* amorphous SiO2 with 4.1 OH per nm², surface O atom (bonded to H and Si, and to Si of the adsorbate; donating an H bond to O; 0.1 Å below the adsorbate-free surface's top heavy atom) beside intact adsorbed SiCl2, coverage 0.69 per nm²: r2SCAN+rVV10 (remark: one small patch, and a learned potential made the glass; the surface is metastable, as it has a lower form; at best metastable, as a reacted form is lower) bond length O-H 1.05 Å, bond length O-Si 1.65 Å, bond length O-Si (to the adsorbate) 1.91 Å, hydrogen-bond length from H to its acceptor (donated to O) 1.41 Å